We ran HSE on an O vacancy with added S near the interface of amorphous HfO2 on amorphous In2O3 (1.0 Å into the amorphous HfO2 from interface 1) (remark: one site in one model; this method missed its lab check) and found that its transition level above valence band of amorphous In2O3 (+4/+2) is 1.05 eV and its transition level above valence band of amorphous In2O3 (+2/0) is 1.90 eV.